GGA-PBE run on α-GeTe (R3m), Ga substituting for Ge, 1 in 16 (remark: doubtful: it includes the strain energy of another functional's geometry) finished: substitution energy = -0.03 eV
PBE+D3(BJ) run on W3MoS5Se3 (P3m1, #156), Cl_Se (site 1 of 3), 1 of 9 replaced finished: substitution energy = 0.99 eV
GGA-PBEsol run on YInScAlO6 (R3), Si substituting for Al, 1 in 4 finished: substitution energy = 2.22 eV
GGA-PBE run on PbGeSi14 (P-42m), Ga substituting for Si (site 5 of 5), 1 in 28 finished: substitution energy = 0.28 eV
GGA-PBEsol run on Pb3CdSe4 (R-3m, #166), Bi_Pb (site 1 of 2), 1 of 12 replaced (remark: doubtful) finished: substitution energy = 0.71 eV
PET-OMat-S (machine-learned potential) run on Sb4SeS5 (P21/m, #11), As_Se, 1 of 4 replaced finished: substitution energy = 1.05 eV
LAK run on PbSi5Ge6 (P3m1, #156), Sb_Ge (site 2 of 6), 1 of 18 replaced (remark: doubtful: it includes the strain energy of another functional's geometry) finished: substitution energy = 1.09 eV
r²SCAN run on WGeSi (I4mm, #107), Hf_W, 1 of 9 replaced (remark: doubtful: it includes the strain energy of another functional's geometry) finished: substitution energy = -0.38 eV
SCAN run on Mg16ScAl12 (I-43m, #217), Sn_Mg (16-fold site), 1 of 16 replaced (remark: doubtful: it includes the strain energy of another functional's geometry) finished: substitution energy = 0.09 eV
GGA-PBEsol run on CaMgZn4As4 (P2/m, #10), Lu_Ca, 1 of 4 replaced finished: substitution energy = 0.61 eV
r²SCAN run on Zn3S2Se (Cm), P substituting for Se (site 2 of 2), 1 in 6 (remark: doubtful: it includes the strain energy of another functional's geometry) finished: substitution energy = 2.14 eV
r2SCAN+D3(BJ) run on paraelectric SbSI (Pnma, #62), Te_I, 1 of 8 replaced finished: substitution energy = 1.69 eV